| Compound | Theory | Remark | Bond dissociation enthalpy at 298 K [kJ/mol] | Δ_rG (298 K, 1 bar) [kJ/mol] | Δ_rG (500 K, 1 bar) [kJ/mol] | Δ_rG (700 K, 1 bar) [kJ/mol] |
|---|---|---|---|---|---|---|
| gas-phase reaction Zn(OMe)2 → Zn(OMe) + OMe | ωB97M-V//PBE0-D3(BJ) | not checked against measurements | 337.0 | 289 | 254 | 220 |